DFT results

[r²SCAN] Sc5MgIr6 [Immm, #71]: bulk modulus = 176 GPa
[r²SCAN] AgHgPS4 [Pc, #7]: bulk modulus = 35 GPa
[r²SCAN] Ca3La2Ir3O14 [C2/m, #12]: bulk modulus = 152 GPa
[r2SCAN+U] CoCrWO6 [P42nm]: bulk modulus = 223 GPa
[r²SCAN] HfAuAl [P-62m, #189]: bulk modulus = 153 GPa
[r²SCAN] Hf4GaSnC2 [P-6m2, #187]: bulk modulus = 150 GPa
[r²SCAN] PdGeTeO6 [P-31c]: bulk modulus = 151 GPa
[r2SCAN+rVV10] Bi3Se4Br [C2/m]: bulk modulus = 35 GPa
[r²SCAN] Zr2SnN [P6_3/mmc, #194]: bulk modulus = 148 GPa
[r²SCAN] Sc2PS [R-3m, #166]: bulk modulus = 102 GPa
[r²SCAN] Nb6MnFe [I4/mmm, #139]: bulk modulus = 142 GPa
[r²SCAN] LaMg3Rh8 [R3m, #160]: bulk modulus = 155 GPa
[r²SCAN] TaFe5 [F-43m]: bulk modulus = 182 GPa
[r²SCAN] CaLaMgTaO6 [Pc, #7]: bulk modulus = 154 GPa
[r²SCAN] ScMg2ZrCu2Au2 [P-4m2, #115]: bulk modulus = 106 GPa
[r2SCAN+rVV10] zinc tin arsenide [R3m, #160]: bulk modulus = 62 GPa